| Formula | Functional | Remark | Result |
|---|---|---|---|
| Ia-3 In2O3(100) on Fm-3m PbTe(100) | r²SCAN+rVV10 | - | work of separation 0.94 J/m²; interface dipole 0.75 eV |
| orthorhombic dimolybdenum carbide (010) grown on orthorhombic germanium selenide (100) | r²SCAN+rVV10 | this method failed a lab check: work of separation | work of separation 2.13 J/m² |
| tetragonal tantalum phosphide (001) grown on tetragonal bismuth oxyfluoride (001) | r²SCAN+rVV10 | this method failed a lab check: work of separation | work of separation 0.42 J/m² |
| orthorhombic strontium zirconate (001) grown on cubic YAG(110) | r²SCAN+rVV10 | - | work of separation 2.07 J/m²; interface dipole 0.02 eV |
| monoclinic zirconium trisulfide (001) grown on cubic carbon(110) | r²SCAN+rVV10 | - | work of separation 0.49 J/m²; interface dipole 0.02 eV |
| P4/mmm MnPt(001) on P-3m1 NiTe2(0001) | r²SCAN+rVV10 | - | work of separation 1.90 J/m² |
| δ-ZnCl2(110) grown on monoclinic boron carbide (010) | r²SCAN+rVV10 | - | work of separation 0.93 J/m²; interface dipole -0.34 eV |
| hexagonal tungsten mononitride (10-10) grown on spinel magnesium indium sulfide (100) | r²SCAN+rVV10 | this method failed a lab check: work of separation | work of separation 0.89 J/m² |